DFT results

Y6TaNbO14 in C2/m, Va_Y^{0} (site 3 of 3), supercell of 44 atoms by r²SCAN → net spin moment of the cell 3 μB, largest spin moment on one atom 0.823 μB
ZrSnS2Se2 in C2/m, 2D sheet, thickness 1 layer by LDA → cleavage energy 0.2 J/m2